BiScSn2Sb2Te8, two-dimensional structure / DFT-r2SCAN (remark: doubtful) / ionization potential: 5.27 eV